{"compound": "non-crystalline InGaZnO₄", "system": "O atom (bonded to 1 In, 2 Ga and 1 Zn; 3.12 Å from the defect) at an O vacancy holding one H (charge +1; as H on metal; the missing O was bonded to 1 In and 3 Ga; nearest metals Ga at 2.0 Å, Ga at 2.3 Å, Ga at 2.4 Å, In at 2.5 Å and Ga at 3.7 Å)", "method": "DFT (r2SCAN)", "remark": "not checked against measurements; a learned potential made the glass; without the cell's charged background, about 0.2 eV higher per unit of positive charge; with the core hole its sign may differ", "initial-state contribution to the O 1s binding energy shift from the average over O atoms in the defect-free film [eV]": 0.58, "initial-state O 1s core-level shift (CLS) from the same atom's binding energy in the pristine structure [eV]": 0.10}